Within ωB97X-D3(BJ), gaseous SnCl(NH2)⁺ (doublet, cation of: amidochlorotin) is found to have a Hirshfeld charge on the Sn atom of 0.79 e, a Hirshfeld charge on the Cl atom of -0.12 e, a Hirshfeld charge on the amido ligand of 0.33 e, a Hirshfeld spin population on the Sn atom of 0.02, a Hirshfeld spin population on the Cl atom of 0.01 and a Hirshfeld spin population on the amido ligand of 0.96. CH2CCH2 adsorbed on Mo/N-terminated β-Mo2N(001) was studied in detailed balance with unit sticking on rev-vdW-DF2 (remark: this method missed its lab check on binding energies), where its log10 of the desorption rate constant in s⁻¹ (200 °C) equals -13.6, its log10 of the desorption rate constant in s⁻¹ (300 °C) equals -8.1 and its log10 of the desorption rate constant in s⁻¹ (400 °C) equals -4.2. Within HSE06 + one-dimensional multiphonon theory, P on O's site in MgO (Fm-3m) (net spin 1 μB at charge +2 and 2 μB at charge +1) (remark: one charge is never the lowest (negative U); a lower electronic state was found; one vibration describes it poorly; such values missed their lab check badly, and real capture can be far faster) is found to have a direct multiphonon capture cross-section at 300 K (hole capture at charge +1) of 4.7e-17 cm², a direct multiphonon capture cross-section at 150 K (hole capture at charge +1) of 6.6e-18 cm², a direct multiphonon capture cross-section at 450 K (hole capture at charge +1) of 1.1e-16 cm², a direct multiphonon capture coefficient at 300 K (hole capture at charge +1) of 3.6e-10 cm³/s and an activation energy of the capture cross-section near 300 K (hole capture at charge +1) of 0.06 eV. Chlorine at an interstitial site in AuAl$_{2}$ (Fm-3m) (lowest-energy site, Cl referenced to gas-phase Cl$_{2}$) was studied in RPBE on rescaled r2SCAN geometries (remark: not checked against measurements), where its solution energy (without zero-point energy) equals 2.51 eV and its solution energy (with zero-point energy from r2SCAN) equals 2.52 eV. Within r2SCAN ΔSCF on r2SCAN+rVV10 geometries, a Si atom (in C8H11O2Si; bonded to 2 O and C, and to O of the surface) of reacted SiPh(OMe)3 (split into C8H11O2Si (on O) and CH3O (on Si)) on SiO$_{2}$ (amorphous, dried, strained and exposed Si, free OH: 1.4/nm²) (areal coverage of 0.69 per square nanometer) (remark: not checked against measurements; one small patch, and a learned potential made the glass; the surface is metastable, as it has a lower form; other products may be lower) is found to have a core-level Si 2p3/2 binding-energy shift (relative to Si bonded to 3 O and C in gaseous SiPh(OMe)3) of -0.36 eV, an initial-state part of the Si 2p3/2 shift (relative to Si bonded to 3 O and C in gaseous SiPh(OMe)3) of 0.12 eV and a final-state (screening) part of the Si 2p3/2 shift (relative to Si bonded to 3 O and C in gaseous SiPh(OMe)3) of -0.48 eV. Within r2SCAN+rVV10, the reaction HCl(g) → Cl(surface) + 1/2 H2(g) on initially unpassivated molybdenum (110) surface with chlorine adsorbed to an areal density of 3.6 atoms/nm² (0.84 nm^2 surface supercell) (remark: this method missed its lab check) is found to have a mean reaction energy (from zero up to this coverage) of -2.33 eV. Within ωB97M-V//ωB97X-D3(BJ), gaseous ZnCp (name: (cyclopentadienyl)zinc) is found to have a Zn 4s share of the extra electron's orbital in the relaxed anion of 92 %, a C 2p share of the extra electron's orbital in the relaxed anion of 5 % and a root-mean-square radius of the extra electron's orbital in the relaxed anion of 1.9 Å. H loss from SiHI* to give SiI* and H* on the Si-terminated (10-11) facet of hexagonal-phase MoSi$_{2}$ was studied in RPBE//rev-vdW-DF2 (remark: the surface itself rearranges; no saddle was found on the path; the top lies below the separated reactants or products), where its energy of the proposed path's top above the adsorbed reactant equals -0.03 eV.